DFT results

With r2SCAN+D4, we obtain for a Te2SeO7(010) slab (space group Pmn2_1) an ionization energy of 8.40 eV. With r2SCAN, we obtain for FeIr (space group P-6m2) an incompressibility of 251 GPa.